Simulation summary

HLE16 predicts that the (11-20) surface of O6 Sb1 Sr2 Y1 (R-3) (film 5.9 angstroms in thickness) has an electron affinity of 3.52 eV.
HSE06 gives LaPt4Zn (F-43m) a D(E) averaged from about 0.4 eV below to about 0.4 eV above EF of 0.291 states/eV per atom.